{"formula": "formation of H₂ and Ge(OH)₄ from H₂O and GeH(OH)₃ in aqueous solution", "case": "1 M undissociated species in pure water, implicit solvent only", "xc": "LC-ωPBE-D3(BJ)/SMD//B3LYP-D4", "remark": "checked against only a few measurements", "reaction free energy at 25 °C [kJ/mol]": -12.5}
{"formula": "aqueous HCl + Ge(OH)₃(NHGe(OH)₃) reaction that gives Ge(OH)₃(NH₂) + GeCl(OH)₃", "case": "1 M undissociated species in pure water, implicit solvent only", "xc": "r2SCAN-D4/SMD//B3LYP-D4", "remark": "checked against only a few measurements", "reaction free energy at 25 °C [kJ/mol]": -52.7}